{"compound": "low-density amorphous InGaZnO4 (5.53 g/cm³)", "system": "Ga atom (neighbours O at 1.84, 1.84, 1.89, 1.98 and 2.15 Å; nearest metal Zn at 3.03 Å; 2.56 Å from the defect) at interstitial H (charge +1; as a hydroxyl; nearest metals Zn at 2.4 Å, Ga at 2.6 Å, Ga at 2.6 Å, In at 3.1 Å and Zn at 3.2 Å)", "method": "LAK ΔSCF on r2SCAN geometries", "remark": "not checked against measurements; a learned potential made the glass; without the cell's charged background, about 0.2 eV higher per unit of positive charge", "Ga 2p XPS binding energy shift vs. the mean over Ga atoms in the defect-free film [eV]": -0.08}
{"compound": "+2 charged peroxide defect (self-trapped holes) in amorphous indium gallium zinc oxide (In:Ga:Zn = 3:1:2)", "system": "on atoms up to a few Å from an O site at the VB top, whose original bonds measured 1.97 Å to Ga and 1.97, 2.01 and 2.03 Å to Zn", "method": "DFT (r2SCAN)", "remark": "a learned potential made the glass; not checked against measurements, and a related check on crystals missed; a single hole may be bound too weakly; one site in one model; the holes would rather be in the valence band", "effective correlation energy U [eV]": 0.13}